Calculated properties

palladium monosilicide [No. 62], Cl at a vacancy of Si near Si on Pd's site / PBEsol (remark: not checked against measurements) / formation energy relative to that of off-center Cl on Pd's site: -0.34 eV